Simulation summary

V2NiRh3 (space group Cmmm, No. 65)
functional: r2SCAN meta-GGA
electric field gradient Vzz at V: -0.44 ×10²¹ V/m²
ηQ(V): 0.31
abs(CQ) for V: 0.558 MHz
highest zero-field quadrupole resonance frequency of the V nuclei: 0.118 MHz
electric field gradient Vzz at Ni: -1.16 ×10²¹ V/m²
ηQ(Ni): 0.81